Simulation summary

Calculations on the (Va_O–Zr_Sc) defect complex in bixbyite Sc2O3 (defect charge +1, Sc site with CN = 6, host d(Sc–O) = 2.08–2.16 Å) with r2SCAN meta-GGA (remark: such values missed their lab check, which had only other elements) yield an initial-state Sc 2p core-level binding-energy shift relative to the perfect crystal (single atom 2.6 Å from the defect center, lower value of the 2 inequivalent sites at that distance) of 0.01 eV, a Sc 2p BE(defective) − BE(pristine), initial state only, single atom, higher-valued of 2 kinds of site at 2.6 Å from the defect centre of 0.16 eV, an initial-state ΔBE(Sc 2p) vs. defect-free crystal (single atom at r = 2.9 Å from defect center) of 0.21 eV, an initial-state ΔBE(Sc 2p) vs. defect-free crystal (single atom at r = 3.3 Å from defect center) of 0.31 eV, an initial-state ΔBE(Sc 2p) vs. defect-free crystal (single atom at r = 3.6 Å from defect center) of 0.29 eV and an initial-state ΔBE(Sc 2p) vs. defect-free crystal (single atom at r = 3.7 Å from defect center) of 0.26 eV.